Within r2SCAN, LiCuAlGaSe4 [Aem2, orthorhombic] is found to have a m_e* of 0.18 m₀.
Within HSE06, MgCdZn4O6 [Cm, monoclinic] is found to have a calculated E_g (direct) of 2.452 eV.
Within PBEsol, Ca2Co2O5 [P4/mmm] (remark: not the ground state; doubtful) is found to have a D(E) averaged from about 0.2 eV below to about 0.2 eV above E_F of 0.842 states/eV per atom, a spin polarization around the Fermi energy of -69.82 % and a largest atomic spin magnetic moment of 1.176 μB.
Ru [Im-3m] was studied in LDA (remark: doubtful: it includes the strain energy of another functional's geometry), where its ΔE vs. FCC equals 564.5 meV atom⁻¹.
FeIr2Al4 [I4/mmm, tetragonal] was studied in MACE-MPA-0 (machine-learned potential), where its lowest Γ-point phonon frequency excluding acoustic modes (imaginary reported as negative) equals 73.09 1/cm.
Rb2NiF4 [I4/mmm] (spins 120° spiral) was studied in WC, where its magnetic moment per atom equals 0.00 μB/atom.
Within SevenNet-0 (machine-learned potential), InGa2Al3N6 [P3m1, trigonal] is found to have an average volume per atom of 11.8 Å³ per atom.
Within mBEEF, Pt3Ni3Cd2 [Pmmm] is found to have a D(E) averaged from about 0.2 eV below to about 0.2 eV above E_F of 0.603 states/eV per atom, a spin polarization around the Fermi energy of -45.13 % and a largest atomic spin magnetic moment of 0.843 μB.
Within MS-PBEl, MgCdY6Zn4 [P4/mmm, tetragonal] (remark: doubtful: it includes the strain energy of another functional's geometry) is found to have a formation energy per atom of -0.33 eV atom⁻¹.
Y2PdMn3Ga4 [P-4m2, tetragonal] was studied in HSE06, where its average volume per atom equals 19.3 Å³ per atom.
Rb2K2AuBr2Cl [P2/m, monoclinic] (+1.2% biaxial strain in the (001) plane) was studied in HSE06, where its longest K bond length in the first coordination shell equals 3.466 Å and its ε_⊥ (normal to the (001) plane) equals -1.237 %.
IrNi3Cu4 [Cmm2, orthorhombic] was studied in HSE06 (remark: doubtful), where its formation energy per atom equals 0.02 eV atom⁻¹.
Within SevenNet-0 (machine-learned potential), ZnMgAsO4F [C2/c] is found to have an average volume per atom of 11.8 Å³ per atom.
Ce2PdIn8 [P4/mmm, tetragonal] (+3% uniaxial strain along [100], other dimensions held) was studied in PBEsol, where its ⟨d_NN⟩ equals 3.032 Å, its shortest bond length from In to its first coordination sphere equals 2.769 Å and its longest In bond length in the first coordination shell equals 3.340 Å.
MnFePd2Ni4 [P4/mmm, tetragonal] (+1% biaxial strain in the (001) plane) was studied in PBEsol, where its magnetic moment per atom equals 1.23 μB/atom.
Within vdW-DF3-opt1, Ir3Si2 [P-3m1, trigonal] is found to have an average volume per atom of 14.2 Å³ per atom.